Computed values

Compound, Symmetry, System, Functional, Result, experimental value
BaLaAgS₃, Cmcm, -, DFT-r2SCAN, ρ_calc 5.03 g/cc; decomposition energy (negative if stable) -18 meV atom⁻¹; cohesive energy (E_coh) 4.88 eV per atom, -
NaMgNbO4, Imma, -, DFT-r2SCAN, magnetic moment 0.00 μB per atom, -
RbSbO3, R-3, -, r2SCAN+rVV10, G-modulus 37 GPa; E-modulus 95 GPa, -
zincblende cadmium selenide, F4̄3m, -, DFT-HSE06, computed VBM–CBM gap 1.52 eV, "band gap = 1.7 eV (zincblende, 300 K)"
RhPtAg₂Zn₄, P4/mmm, -, r2SCAN+rVV10, ρ_calc 11.15 g/cc; cohesive energy (E_coh) 3.45 eV per atom; total density of states (TDOS) at EF 0.218 per eV per atom, -
Pt₃Ge, P4/mbm, -, DFT-r2SCAN, G-modulus 64 GPa; E-modulus 175 GPa, -
RbBiSe₂, R3̄m, -, DFT-PBE, computed minimum direct energy gap 1.46 eV, -
Si₃CON₂, Pmc2₁, -, DFT-r2SCAN, bulk modulus B 152 GPa, -
dinickel boride (Ni₂B), Fddd, -, DFT-r2SCAN, G-modulus 107 GPa; E-modulus 285 GPa, -
Lu2O2(SeO3), Cc, -, DFT-HSE06, computed minimum direct energy gap 4.71 eV, -
barium diselenide (BaSe₂), I4/mcm, -, DFT-HSE06, computed VBM–CBM gap 1.71 eV, -
La₂HfO₂N₂, I4/mmm, -, DFT-PBE, ρ_calc 7.75 g/cc; decomposition energy (negative if stable) 66 meV atom⁻¹; cohesive energy (E_coh) 6.86 eV per atom, -
LiAgIn2S4, I-4, -, r2SCANh, magnetic moment 0.00 μB per atom, -
Zr₅RuSn₂, I4/mcm, -, DFT-r2SCAN, atomic volume 21.9 Å³ per atom, -
TaOs, P4/mmm, -, DFT-r2SCAN, ΔHf -0.26 eV per atom, -
Na₂NiFe₂O₅, C2/m, -, r2SCAN+U, largest atomic magnetic moment 3.88 Bohr magnetons; magnetisation μ0M 0.00 T; energetic preference for ferromagnetism over the lowest-lying alternative ordering -66 meV per magnetic atom, -
Ba₃In₂P₄, Pnnm, -, DD-RSH-CAM with spin-orbit coupling, computed VBM–CBM gap 1.23 eV, -
SrRh₂Sb₂, P4/nmm, spin polarisation off, DFT-r2SCAN, ρ_calc 8.06 g/cc; cohesive energy (E_coh) 4.34 eV per atom; total density of states (TDOS) at EF 0.67 per eV per atom, -
Cs₂NiCrS₄, C2, -, DFT-r2SCAN, ρ_calc 3.72 g/cc; decomposition energy (negative if stable) 33 meV atom⁻¹; cohesive energy (E_coh) 3.70 eV per atom, -
NaBC, P6̄m2, -, r2SCAN+rVV10, atomic volume 9.4 Å³ per atom, -
Cs2VO3, Cmcm, -, r2SCAN+U, computed minimum direct energy gap 1.25 eV, -
AgFeS2, P-4m2, -, r2SCAN+rVV10, ΔHf -0.39 eV per atom, -
Cs₂CuO₂, Ibam, -, DFT-r2SCAN, ρ_calc 5.18 g/cc; decomposition energy (negative if stable) 130 meV atom⁻¹; cohesive energy (E_coh) 3.22 eV per atom, -
V₉O₈F₂, R3̄m, -, r2SCAN+rVV10, largest atomic magnetic moment 2.12 Bohr magnetons; magnetisation μ0M 0.18 T; energetic preference for ferromagnetism over the lowest-lying alternative ordering -425 meV per magnetic atom, -